Simulation summary

Crystal & System & Functional & Remark & Result \\
\hline
Rh2 cluster adsorbed on clean RuO$_{2}$(110) & lowest form found, unreacted with the surface & DFT-PBEsol & the same calculation in r2SCAN+rVV10 missed its lab check; the slab's magnetism may be an artefact & formation energy per atom with respect to bulk metal 2.11 eV; E$_{b}$/n relative to isolated gas-phase atoms (positive = bound) 4.56 eV \\
one Zr atom replacing one Si atom 4.5 Å under the Si-terminated (111) face of CoSi$_{2}$ & - & r²SCAN+rVV10 on rescaled rev-vdW-DF2 geometries & the same calculation in rev-vdW-DF2 missed its lab check on pure metals; the thin clean slab is slightly more stable with its upper planes slid & substitutional formation energy E$_{form}$ (Zr supplied by solid zirconium, Si removed to solid silicon) 0.72 eV; energy of segregation from the corresponding site 6.1 Å deep to this site (negative if favorable) -0.03 eV \\
the reaction CCHCHC* → CHCHC* + C* on Ir(111) & - & harmonic transition-state theory on optB88-vdW//rev-vdW-DF2 & the same calculation in rev-vdW-DF2 missed its lab check on barriers & log10 of the forward rate coefficient in s⁻¹ at 200 °C -4.0; log10 of the forward rate coefficient in s⁻¹ at 300 °C -0.9; log10 of the forward rate coefficient in s⁻¹ at 400 °C 1.2; log10 of the reverse rate constant in s⁻¹ at 300 °C, per site at unit coverages 3.3 \\
solid Hf(C8H13O3)2(OiPr)2 (C8H13O3 has SMILES CC([O-])=CC(=O)OC(C)(C)C) & molecular crystal, space group C2/c, 2 formula units per primitive cell & r²SCAN+rVV10//rev-vdW-DF2 & the same calculation in rev-vdW-DF2 missed its lab check on differences between like compounds & ΔE$_{sub}$ (static, no vibrations) 144.3 kJ mol⁻¹; heat of sublimation at 298 K 140.7 kJ mol⁻¹ \\